a threefold-coordinated Si atom with one dangling bond and three C neighbours, near the interface between SiO2 and the polar (0001) and (000-1) faces of 4H-SiC (model no. 3) (0.6 Å into the 4H-SiC from interface 1, the Si face, (0001), of 4H-SiC against SiO2, total charge 0, reaction: Si-H → bare Si + H in a nearby bond) was studied in HISS (remark: one path at one site in one model; the bonds that change differ from those named; the same calculation in HSE06 missed its lab check), where its forward activation energy equals 4.50 eV, its back-reaction barrier, Eb,rev equals 0.29 eV and its ΔE_rxn equals 4.21 eV.
an O vacancy near the interface of nitrided SiO2 on Si(001) (1.2 Å into the amorphous SiO2 from interface 1, total charge 0, reaction: Si-Si + H2 → Si-H + H-Si) was studied in HISS (remark: one path at one site in one model; not checked against measurements), where its forward activation energy equals 2.45 eV, its back-reaction barrier, Eb,rev equals 2.42 eV and its ΔE_rxn equals 0.03 eV.